Computed values

With r²SCAN+rVV10, we obtain for a free-standing (011) film of 8 cation layers cut from monoclinic (P21/c) HfO2 (with 5 H2O taken up on each face per 37 Å² cell) (remark: not checked against measurements) a mean bond length of surface oxygen with 3 cation neighbours of 2.08 angstrom, an average Bader charge of 3-fold coordinated surface O of -1.30 e, a mean metal–ligand bond length of surface OH species attached to 1 metal centre of 2.08 angstrom, an average Bader charge of surface OH bonded to 1 cation of -0.69 e, an average M–OH bond length for surface OH coordinated to 2 cations of 2.14 angstrom and an average q_Bader of surface OH bound to 2 cations of -0.68 e. With r²SCAN+rVV10, we obtain for a T-phase (P42/nmc) ZrO2 (101) film with 2 layers of metal ions and vacuum on both sides (Miller indices based on a 3.6 × 3.6 × 5.2 Å unit cell, relaxed in-plane lattice constants, areas taken before relaxation, unpassivated) (remark: not checked against measurements; the film left that phase as it relaxed, and what it became depends on the search) a mean bond length of surface oxygen with 3 cation neighbours of 2.16 angstrom, an average Bader charge of 3-fold coordinated surface O of -1.34 e, a mean bond length of surface oxygen with 4 cation neighbours of 2.16 angstrom and an average Bader charge of 4-fold coordinated surface O of -1.34 e. With r²SCAN+rVV10, we obtain for an unsupported (100) nanosheet comprising 6 cationic layers of orthorhombic Pca21-Hf0.5Zr0.5O2 (polar axis along c, alternating Hf and Zr planes, 2 H2O adsorbed per 26 Å² surface cell on each side) (remark: not checked against measurements) a mean cation–O bond length for 3-coordinate O on the negatively polarized surface of 2.13 angstrom, a Bader charge averaged over O atoms bound to 3 cations on the face with negative polarization charge of -1.33 e, a mean bond distance of OH with 1 neighboring cation at the surface with negative polarization charge of 2.15 angstrom, an average net Bader charge of 1-fold cation-coordinated OH at the negative polar surface of -0.71 e, an average cation–OH bond length for 2-fold coordinated OH on the negative polar surface of 2.15 angstrom and a mean Bader charge of μ_2-OH on the face at the negative end of the polarization of -0.68 e.